dimerized Si(100)-(2×1) surface saturated with one H atom per dimer atom, dicarbonyl(cyclopentadienyl)(ethyl)ruthenium adsorbed, 1.18 nm² of surface per supercell; r²SCAN+rVV10; minimum O(molecule)–Si(surface) distance 3.39 Å
a-Si3N4 with an areal density of 4.3 per nm² for NH2 and 4.3 per nm² for NH, RuO4 adsorbed on a full inhibitor layer of HCOOH (bound by HCOOH + NH2* → CHO2* + NH3; 4.3 per nm²), 1.16 nm² of surface per supercell; r²SCAN+rVV10 (remark: one patch of a glass that a learned potential made; the slab has a lower form); minimum O(molecule)–Si(surface) distance 2.71 Å; elevation of the precursor's Ru above the highest non-hydrogen atom of the undisturbed layer 0.6 Å; adsorbate net charge from Bader analysis -0.13 e